We ran rev-vdW-DF2 on Ni(CH3CH(CH3)NCHCHNC(CH3)CH3)* dissociating to Ni* + CH3CH(CH3)NCHCHNC(CH3)CH3* on NiSi(111) terminated by both Ni and Si (remark: the saddle has no imaginary mode on a rigid slab; the barrier may be far too high, as the path may not begin at the reactant's lowest pose) and found that its r(Ni···N) of the scissile bond in the transition structure is 2.68 angstrom, its net charge on the adsorbate at the saddle point (Bader partitioning) is -1.57 e and its zero-point energy contribution to the forward activation barrier is -0.01 eV.
When the reaction NiCp(NO)* → Ni(Cp)* + NO* on Ni-terminated δ-Ni2Si(100) (axes b < a < c) is calculated with rev-vdW-DF2, the r(Ni···N) of the scissile bond in the transition structure is 3.31 angstrom, the rigid-slab imaginary frequency at the first-order saddle point, given as a positive number is 115 cm-1, the net charge on the adsorbate at the saddle point (Bader partitioning) is -0.68 e and the zero-point energy contribution to the forward activation barrier is -0.05 eV.
When the reaction Ni(iPr-amd)* → Ni* + iPr-amd* on Si-terminated NiSi2(111) (iPr-amd: N,N'-diisopropylacetamidinate) is calculated with rev-vdW-DF2 (remark: the surface itself rearranges; the barrier may be too low, as DFT didn't follow the whole path), the r(Ni···N) of the scissile bond in the transition structure is 2.99 angstrom, the rigid-slab imaginary frequency at the first-order saddle point, given as a positive number is 12 cm-1, the net charge on the adsorbate at the saddle point (Bader partitioning) is -1.06 e and the zero-point energy contribution to the forward activation barrier is -0.05 eV.
We ran rev-vdW-DF2 on the reaction Ni(Me-amd)2* → Ni(Me-amd)* + Me-amd* on Al/Ni-terminated NiAl(110) precovered with 4.9 CN per nm² (1.64 nm² cell, Me-amd: N,N'-dimethylacetamidinate) (remark: the saddle has no imaginary mode on a rigid slab; the barrier may be too low, as DFT didn't follow the whole path) and found that its r(Ni···N) of the scissile bond in the transition structure is 3.18 angstrom and its net charge on the adsorbate at the saddle point (Bader partitioning) is -1.73 e.